compound & space group & method & remark & result \\
\hline
rhombohedral ScBiSb2Te6 & R3m & r2SCAN+rVV10 & - & hole effective mass (harmonic mean over directions) 0.265 m0 \\
trigonal KInRuH6 & P312 & mTASK & doubtful & hole effective mass (harmonic mean over directions) 2.929 m0 \\
SrSiAs2 & I-42d & DFT-r2SCAN & - & hole effective mass (harmonic mean over directions) 0.303 m0 \\
Na6Al2AsP3 & Cm & DFT-r2SCAN & doubtful & hole effective mass (harmonic mean over directions) 1.572 m0 \\
rhombohedral PbCd4SeTe4 & R3m & DFT-PBEsol & - & hole effective mass (harmonic mean over directions) 0.301 m0 \\
rhombohedral NaIBr6 & R-3 & DFT-r2SCAN & doubtful & hole effective mass (harmonic mean over directions) 3.933 m0 \\
rhombohedral ordered Sc0.5In0.25Al0.25N & R3m & AM05 & - & hole effective mass (harmonic mean over directions) 0.548 m0 \\
rhombohedral lithium indium oxide (LiInO2) & R-3m & r2SCAN+rVV10 & doubtful & hole effective mass (harmonic mean over directions) 1.152 m0 \\
rhombohedral CaCdZn5Se7 & R3m & DFT-r2SCAN & - & hole effective mass (harmonic mean over directions) 0.498 m0 \\
tetragonal CsRbS & P42/mmc & DFT-r2SCAN & - & hole effective mass (harmonic mean over directions) 2.159 m0 \\
tetragonal AgGaGeSe4 & I-4 & DFT-PBEsol & - & hole effective mass (harmonic mean over directions) 0.247 m0; Voigt–Reuss–Hill shear modulus 19.85 GPa; VRH Young's modulus 50.33 GPa; elastic stiffness c11 51.18 GPa; elastic stiffness c12 22.93 GPa \\
tetragonal Cs2AgTlCl5F & I4mm & DFT-r2SCAN & doubtful & hole effective mass (harmonic mean over directions) 0.667 m0 \\
Hf2PtSe6 & R-3 & MS-B86bl & - & hole effective mass (harmonic mean over directions) 0.337 m0 \\
CoAsO4 & C2/m & MGGAC & doubtful & hole effective mass (harmonic mean over directions) 3.656 m0 \\
triclinic CaCd2Al2Se6 & P1 & r2SCAN+D3(BJ) & - & hole effective mass (harmonic mean over directions) 1.270 m0 \\
rhombohedral Sr2AgAs & R-3m & TM & - & hole effective mass (harmonic mean over directions) 0.299 m0 \\
B2Ga2Al3As7 & R3m & DFT-r2SCAN & - & hole effective mass (harmonic mean over directions) 0.174 m0 \\
trigonal CaAg2Se2 & P-3m1 & vdW-DF2 & - & hole effective mass (harmonic mean over directions) 0.205 m0; Voigt–Reuss–Hill shear modulus 17.90 GPa; VRH Young's modulus 47.30 GPa; elastic stiffness c11 68.09 GPa; elastic stiffness c12 33.13 GPa \\
orthorhombic NaBa2TaO5 & Immm & DFT-PBEsol & doubtful & hole effective mass (harmonic mean over directions) 5.585 m0 \\
tetragonal Ba2MgS2Cl2 & I4/mmm & DFT-PBEsol & - & hole effective mass (harmonic mean over directions) 0.789 m0; Voigt–Reuss–Hill shear modulus 19.06 GPa; VRH Young's modulus 49.69 GPa; elastic stiffness c11 82.46 GPa; elastic stiffness c12 20.45 GPa \\
trigonal In5AlP4As2 & P3m1 & DFT-r2SCAN & - & hole effective mass (harmonic mean over directions) 0.175 m0 \\
monoclinic ordered VI0.75Br1.25 & Cm & DFT (LDA) & not the ground state; doubtful & hole effective mass (harmonic mean over directions) 2.484 m0 \\
triclinic Ag2LiInBr2Cl4 & P1 & r2SCAN+D4 & doubtful & hole effective mass (harmonic mean over directions) 1.595 m0 \\
rhombohedral ordered InSe0.5S0.5 & R3m & rev-vdW-DF2 & - & hole effective mass (harmonic mean over directions) 0.209 m0; Voigt–Reuss–Hill shear modulus 15.16 GPa; VRH Young's modulus 38.25 GPa; elastic stiffness c11 67.38 GPa; elastic stiffness c12 21.37 GPa \\
Sr4PBiO & I4mm & r2SCAN-L & doubtful & hole effective mass (harmonic mean over directions) 0.371 m0 \\
monoclinic Ag2ZnGeS4 & Pc & DFT-PBEsol & - & hole effective mass (harmonic mean over directions) 0.363 m0; Voigt–Reuss–Hill shear modulus 21.42 GPa; VRH Young's modulus 58.26 GPa; Hill-averaged Poisson ratio 0.360; isotropic aggregate V_P 4.521 km s⁻¹ \\
cubic TaInF6 & Fm-3m & DFT-PBEsol & - & hole effective mass (harmonic mean over directions) 1.027 m0; Voigt–Reuss–Hill shear modulus 3.39 GPa; VRH Young's modulus 9.50 GPa; elastic stiffness c11 34.11 GPa; elastic stiffness c12 6.68 GPa \\
rhombohedral BaCdS2O8 & R-3 & DFT-HSE06 & doubtful & hole effective mass (harmonic mean over directions) 3.540 m0 \\
tetragonal RbKCdO2 & I4mm & AK13 & doubtful & hole effective mass (harmonic mean over directions) 2.941 m0 \\
orthorhombic Be4Se3O & Amm2 & AM05 & - & hole effective mass (harmonic mean over directions) 0.406 m0 \\
orthorhombic Pb3MgS4 & Amm2 & DFT-PBEsol & - & hole effective mass (harmonic mean over directions) 0.218 m0 \\
orthorhombic Sr2CdO3 & Immm & TASK & - & hole effective mass (harmonic mean over directions) 1.598 m0 \\